ordered W0.5Mo0.5PSb [No. 8], biaxial ε∥ = -2.4%, (001) plane; r²SCAN; atomic volume 17.4 Å³ per atom